First-principles data

According to GGA-PBEsol, a single Ru adatom on the Cu_0.75Mn_0.25 top layer of Cu(111) (remark: functionals disagree on its spin; the added element's arrangement is assumed) has a distance to the nearest Cu atom (at the easiest hop's saddle) of 2.35 Å, a height above the clean surface's outermost atom (at the easiest hop's saddle) of 1.64 Å, a Bader charge (at the easiest hop's saddle) of -0.12 e and a magnitude of its Hirshfeld spin moment (at the easiest hop's saddle) of 1.92 μB.